Calculated properties

formula  symmetry  functional  cell parameter a [Å]  length of lattice vector c [Å]  crystal density [g/cc]  average nearest-neighbor distance [Å]  separation of the closest pair of atoms [Å]
TiSc4N4  I4/m  r2SCAN meta-GGA  7.016  4.499  4.255  2.129  2.127